Calculated properties

| Formula | Functional | Remark | Hf–N bond length in the adsorbate [Å] | N–H bond length in the adsorbate [Å] |
|---|---|---|---|---|
| Hf(HF)(NH)F2 on the mixed hafnium/nitrogen-terminated HfN (100) surface | rev-vdW-DF2 | some starts fell apart, so it may be short-lived | 1.96 | 1.02 |